{"compound": "Bi4 In1 Sb3 Sn4", "space_group": "P3m1", "method": "r2SCAN+rVV10", "computed bandgap energy [eV]": 0.0}